formula	symmetry	case	method	electron effective mass [electron masses]
TlSe-type InTlS2	-	-	PBEsol	0.37
tetragonal ZrSrO3	No. 140	-1.6% uniaxial strain along [001]	BLYP	0.68
MgO	P42/mnm	-1% uniaxial strain along [001]	LAK	0.38
tetragonal KLaSn2O6 (potassium lanthanum tin oxide)	No. 123	+2% biaxial strain in the (110) plane	r²SCAN+rVV10	0.23